First-principles data

* hydroxylated m-HfO<sub>2</sub>(-111) with 2.3 terminal OH, 2.3 bridging OH and 2.3 H<sub>2</sub>O per nm², surface Hf atom (bonded to 6 O, and to O of the adsorbate; 1.9 Å below the adsorbate-free surface's top heavy atom) beside the adsorbed product of the step O-H* + Ti(OiPr)4 → O-Ti(OiPr)3* + iPrOH, coverage 0.76 per nm²: HSE06 ΔSCF on r2SCAN+rVV10 geometries (remark: its lab check passed, but had no case like this; the product may have lower forms; less sure for a transition metal in a compound) ΔBE(Hf 4f7/2) vs. the substrate peak 0.10 eV